At the rev-vdW-DF2//r²SCAN+rVV10 level, the reaction TiCl4 → TiCl3* + Cl* (dissociative adsorption) on uncovered Al(111) surface (slab model with a 1.10 nm² lateral cell) (remark: not checked against measurements) shows a reaction energy from separated reactants to product of -1.04 eV.
At the HSE06 on r²SCAN+rVV10 geometries level, N-doped 180° (010) domain wall (N on the O site) in the polar orthorhombic Pca2_1 phase of Hf<sub>0.5</sub>Zr<sub>0.5</sub>O<sub>2</sub> (with the tetragonal pattern kept and the polar layers in register, cations ordered in planes that alternate along c, at -1% biaxial strain across the polar axis, charge -1, defect at (0.25, 0.75, 0.25) of the non-polar parent's cell, 3-fold O site, one defect per 53 Å² of wall, wall moving with oxygen staying in its cation tetrahedron) (remark: not checked against measurements; the wall slides freely from some places; uncorrected for its images' field, which can attract the wall) shows an overall activation energy for the domain wall to cross the defect, easier direction of 0.464 eV and a ΔE<sub>barrier</sub> for the DW to pass the defect, overall, harder direction of 0.494 eV.